First-principles data

Formula & Case & Functional & Remark & Result \\
\hline
disordered RuO2 layer on Ru(0001), with 3.8 OH per nm² (a model of ruthenium's native oxide) & tetrakis(dimethylamido)molybdenum adsorbed, 1.57 nm² cell & transition-state theory on optB88-vdW//r²SCAN+rVV10 & not checked against measurements; includes a change of the surface's moments; includes a rearrangement of the surface; its electronic state is in doubt; one patch of a glass that a learned potential made & Arrhenius E$_a$ for molecular desorption at 250 °C 3.33 eV; log10 k$_{des}$ (k$_{des}$ in s⁻¹) for desorption of the intact molecule at 150 °C -17.9; log10 k$_{des}$ (k$_{des}$ in s⁻¹) for desorption of the intact molecule at 250 °C -10.3; log10 k$_{des}$ (k$_{des}$ in s⁻¹) for desorption of the intact molecule at 350 °C -5.2; log10 k$_{des}$ (k$_{des}$ in s⁻¹) for desorption of the intact molecule at 450 °C -1.5 \\
bare molybdenum(110) & reaction MoO2Cl2 → MoOCl2* + O* at a full inhibitor layer of CF3C2H4SH (bound by CF3C2H4SH → C3H4SF3* + ½ H2; 5.9 per nm²), 1.54 nm² cell, gas at 10 Pa & transition-state theory on rev-vdW-DF2//r²SCAN+rVV10 & not checked against measurements; from a constrained structure, not a true saddle; its electronic state is in doubt; the top may be a constrained point on the way into the layer; with estimated vibrations & log10 of the first-order rate constant for reaction of the adsorbed species, in s⁻¹, at 400 °C -19.6 \\
clean TiN(100) surface & reaction C2H5S* → C2H5* + S* at a full inhibitor layer of diethyl sulfide (bound by Et2S → C2H5S* + C2H5*; 2.2 per nm²), 1.78 nm² cell & transition-state theory on rev-vdW-DF2//r²SCAN+rVV10 & r2SCAN+rVV10 missed its lab check on layers' densities and losses; the reference surface relaxed to a lower form; with estimated vibrations & Arrhenius activation energy in the forward direction at 250 °C 1.66 eV; log10 of the forward rate coefficient in s⁻¹ at 250 °C -2.5; log10(forward TOF / s⁻¹) at 250 °C, without the back reaction -2.5 \\
clean distorted cubic-phase TaN(100) & reaction [C5H4N]* + HfCl4 → Cl* + [C5H4N]HfCl3* at a full inhibitor layer of pyridine (bound by pyridine → C5H4N* + ½ H2; 5.2 per nm²), 1.54 nm² cell & rev-vdW-DF2//r²SCAN+rVV10 & not checked against measurements; from a constrained structure, not a true saddle; its electronic state is in doubt; the ideal slab's distortion is peculiar to this cell; the reference layer relaxed to a lower form & activation energy from the adsorbed state 4.22 eV \\
Ge(100)-(2×1) with H-Ge-Ge-H surface dimers (one H per dimer atom) & reaction AsH3 → AsH2* + H*, 1.28 nm² cell & r²SCAN+rVV10 & - & d(As–Ge) of the new bond in the product 2.44 Å; d(H–Ge) of the new bond in the product 1.53 Å \\
bare copper(111) & reaction Ru(EtCp)2 → Ru(EtCp)* + EtCp* (Ru(EtCp)2 = bis(ethylcyclopentadienyl)ruthenium) at a full inhibitor layer of octylphosphonic acid (bound by OctPO3H2 → PC8H18O3* + ½ H2; 5.4 per nm²), 1.48 nm² cell, gas at 10 Pa & transition-state theory on r²SCAN+rVV10 & not checked against measurements; a surface atom is drawn up, over an unknown barrier; from a constrained structure, not a true saddle; the final products' energy is unknown; the inhibitors move aside, over an unknown barrier; with estimated vibrations & log10(r$_{net}$ / s⁻¹) per site at 150 °C, competing reactions neglected -100.2; log10(r$_{net}$ / s⁻¹) per site at 250 °C, competing reactions neglected -81.2; log10(r$_{net}$ / s⁻¹) per site at 350 °C, competing reactions neglected -68.2 \\
amorphous HfO$_2$ film surface with an areal OH density of 6.7/nm² & (dimethylamino)dimethyl(octyl)silane adsorbed, 2.39 nm² cell, gas at 10 Pa & transition-state theory on ωB97M-V//r²SCAN+rVV10 & not checked against measurements; includes a rearrangement of the surface; one patch of a glass that a learned potential made & log10(θ) at adsorption-desorption equilibrium for the intact molecule, 250 °C, reactions ignored 0.0 \\
bare platinum(111) & reaction C6H9* + H2 → hexyne + H* at a full inhibitor layer of 3-hexyne (bound by hexyne → C6H9* + ½ H2; 3.0 per nm²), 1.67 nm² cell & r²SCAN+rVV10 & this method missed its lab check on layers' densities and losses & activation energy from the adsorbed state 0.55 eV; TS energy relative to separated reactants 0.49 eV; highest barrier measured from an on-path minimum 0.82 eV; ΔE$_r$ for forming the adsorbed products from the non-interacting reactants -0.84 eV; E(separated products) − E(separated reactants) 1.59 eV; ΔE$_{des}$ (gaseous product) 2.43 eV \\
NH$_2$/NH-terminated amorphous Si$_3$N$_4$ (4.3 NH$_2$/nm², 4.3 NH/nm²) & bis(ethylcyclopentadienyl)ruthenium adsorbed on a full inhibitor layer of 1,2-ethanedithiol (bound by ethanedithiol + NH2* → C2H5S2* + NH3; 3.4 per nm²), 1.16 nm² cell & ωB97M-V//r²SCAN+rVV10 & not checked against measurements; crowded by its periodic images; one patch of a glass that a learned potential made; the reference layer relaxed to a lower form; the slab has a lower form & adsorption energy for molecular (undissociated) adsorption, negative if favourable -0.89 eV \\
amorphous Al2O3 with 7.2 OH per nm² & bis(acetylacetonato)dioxomolybdenum adsorbed on a full inhibitor layer of (dimethylamino)trimethylsilane (bound by SiMe3(NMe2) + H* → SiC3H9* + C2H7N; 2.7 per nm²), 1.11 nm² cell & transition-state theory on rev-vdW-DF2//r²SCAN+rVV10 & not checked against measurements; one patch of a glass that a learned potential made; the slab has a lower form; with estimated vibrations & Arrhenius E$_a$ for molecular desorption at 250 °C 0.64 eV; log10 k$_{des}$ (k$_{des}$ in s⁻¹) for desorption of the intact molecule at 150 °C 10.9; log10 k$_{des}$ (k$_{des}$ in s⁻¹) for desorption of the intact molecule at 250 °C 12.4 \\
bare W(110) versus aminated monoclinic HfO2(001), with 3.8 bridging NH2 and 3.8 bridging OH per nm² & initial uptake of tetrakis(dimethylamido)hafnium with no inhibitor, precursor at 10 Pa & transition-state theory on rev-vdW-DF2//r²SCAN+rVV10 (no better than guessing on published processes) & this method missed its lab check on sticking probabilities; first steps on ideal surfaces, not a film's selectivity; the slab has a lower form; this approach missed its lab check on selectivity; uptake on W(110) may be too high & log10 of the uptake rate on W(110) over that on nitrided HfO2 (150 °C) 1.5; log10 of the uptake rate on W(110) over that on nitrided HfO2 (250 °C) 3.1; log10 of the uptake rate on W(110) over that on nitrided HfO2 (350 °C) 4.2 \\
bare W(110) & tetrakis(dimethylamido)molybdenum adsorbed on a full inhibitor layer of aniline (bound by aniline → C6H6N* + ½ H2; 2.7 per nm²), less one molecule per cell,, 1.48 nm² cell, gas at 10 Pa & transition-state theory on optB88-vdW//r²SCAN+rVV10 & not checked against measurements; its electronic state is in doubt; with estimated vibrations & log10(θ) at adsorption-desorption equilibrium for the intact molecule, 250 °C, reactions ignored -5.3 \\